Simulation summary

HSE06-D3(BJ)//r2SCAN+rVV10 run on α-cristobalite SiO2(101) surface with 4.9 single silanol groups/nm², reaction O-H* + BEt3 → O-BEt2* + C2H6 (first ligand exchange), periodic cell with a 1.63 nm² cross section finished: calculated HOMO–LUMO gap of the thin slab before reaction (including surface states) = 7.75 eV, slab HOMO energy vs. vacuum before reaction = -9.19 eV, slab ε_LUMO referenced to the vacuum level (before reaction) = -1.44 eV, calculated band gap of the thin slab at the transition state (surface states included) = 6.40 eV, calculated E_LUMO − E_HOMO of the thin slab after the step (surface states counted, any volatile product removed) = 6.38 eV, highest occupied level of the slab relative to the vacuum level after the reaction and removal of any gaseous product = -7.63 eV